Computed values

compound  space group  functional  result  lab value
monoclinic ReSSe  #6  r²SCAN+D3(BJ)  density ρ 8.579 g/cm³; mean NN distance 2.420 Å; lattice parameter a 5.856 Å; lattice parameter b 3.083 Å; c-axis lattice parameter 12.75 Å; β angle of the conventional unit cell 90.86 °  -
hexagonal AgCoS2  #194  PBEsol  density ρ 5.806 g/cm³; mean NN distance 2.252 Å; lattice parameter a 3.307 Å; c-axis lattice parameter 13.94 Å; average Co-site bond length (6 nearest neighbors) 2.215 Å  -
AuCu3-type YPt3  -  r²SCAN  density ρ 16.24 g/cm³; mean NN distance 2.899 Å; lattice parameter a 4.100 Å; average Pt-site bond length (12 nearest neighbors) 2.899 Å  a = 4.075 Å (ordered Cu3Au type)
trigonal Ag2SnBi  #156  r²SCAN  density ρ 9.214 g/cm³; mean NN distance 2.861 Å; lattice parameter a 4.483 Å; c-axis lattice parameter 22.51 Å; average Ag-site bond length (8 nearest neighbors) 2.913 Å  -
PbSn2ZnTe4  Pmm2  r²SCAN  density ρ 6.620 g/cm³; mean NN distance 2.959 Å; lattice parameter a 4.417 Å; lattice parameter b 6.338 Å; c-axis lattice parameter 9.142 Å; mean first-shell distance at the Te site 3.146 Å  -
AgCo4  I4/m  PBEsol  density ρ 9.808 g/cm³; mean NN distance 2.419 Å; lattice parameter a 5.673 Å; c-axis lattice parameter 3.615 Å; average Ag-site bond length (12 nearest neighbors) 2.571 Å  -
H4CoNBr3  P63  r²SCAN  density ρ 3.513 g/cm³; mean NN distance 1.667 Å; lattice parameter a 7.417 Å; c-axis lattice parameter 6.283 Å; average Co-site bond length (6 nearest neighbors) 2.596 Å  -
KNiSbBr2Cl4  C2  HSE06  density ρ 3.103 g/cm³; mean NN distance 2.574 Å; lattice parameter a 6.829 Å; lattice parameter b 11.53 Å; c-axis lattice parameter 7.099 Å; β angle of the conventional unit cell 93.52 °  -